Computed values

Task: estimate the HISS result for FrCsAgInCl₆ [No. 216] (remark: doubtful: it includes the strain energy of another functional's geometry).
Answer: mixing energy relative to Fr₂AgInCl₆ and Cs₂AgInCl₆ in the Fm3̄m structure 0.126 meV atom⁻¹